Calculated properties

the Cu vacancy on fcc Cu(210), in a larger cell of 180 sites, ideal cut; r²SCAN (remark: not checked against measurements; this ideal face wouldn't be stable in equilibrium); E_form vs. bulk 0.03 eV
Si(001)-2×1 with adsorbed H on all spectator sites, band of the Ge-H stretch of GeH bonded to Ge and two Si (one mode per cell) at the reacting site after the step AsH3(g) → AsH2* + H* (at the two atoms of one dimer (bare Ge and bare Ge)), simulation cell of 2.4 nm²; rev-vdW-DF2 (remark: the product may have lower forms); ν̃_harm 1974 cm^-1
AlHCl* → AlH* + Cl* on Al/Co-terminated CoAl(110); r²SCAN+rVV10//rev-vdW-DF2 (remark: this method puts whole depositions too far uphill; the slab's lower magnetic state isn't used); reaction energy E_rxn, non-interacting separate adsorbates 0.64 eV
AlN (wurtzite), In content 33.3% of cation sites, film orientation (0001), +1% biaxial strain, Al32In16N48 simulation cell, one quasi-random structure; r²SCAN+rVV10 (remark: this method missed its lab check); ε_xx^∞ (x ⊥ c) 5.06; electronic dielectric constant along [0001] 5.25
amorphous SiO2 with a surface OH density of 4.1 nm⁻², band of the bend of OH bonded to Si (the 2nd highest in wavenumber of 3 such; one mode per cell) at the reacting site before the step O-H* + SiH3(NiPr2) → O-SiH3* + HNiPr2, simulation cell of 1.5 nm²; PBEsol (remark: such values missed their lab check in r2SCAN+rVV10; one small patch, and a learned potential made the glass); ν̃_harm 908 cm^-1
polar orthorhombic (Pca21) ZrO2 with La on 3.12% of the cation sites and F on 1.56% of the anion sites, stress-free, one quasi-random Zr31LaO63F cell; PBEsol (remark: not checked against measurements); lattice constant a 5.273 Å; lattice parameter b 5.072 Å; c-axis length 5.095 Å
Hf in place of one Mo atom 3.1 Å below the Si-terminated tetragonal MoSi2(112) surface; BEEF-vdW on rescaled rev-vdW-DF2 geometries (remark: the same calculation in rev-vdW-DF2 missed its lab check on pure metals); Hf_Mo defect formation energy with chemical potentials from solid Hf and solid Mo 0.83 eV; E_seg (vs. equivalent site 5.0 Å deep, negative when this site is preferred) -0.39 eV
fluorosilicate glass (SiOF) with 7% F (modelled as Si36F8O68), one Ar atom; transition-state theory on rev-vdW-DF2 on r²SCAN+rVV10 geometries (remark: not checked against measurements; the glass is a bond-switching model; may hold only below about 10^5 Pa; uncertain by an order of magnitude or more; a real film may be far more permeable); log10 permeability in mol/(m s Pa) at 25 °C (dilute-gas limit, median of 5 cells) -26.8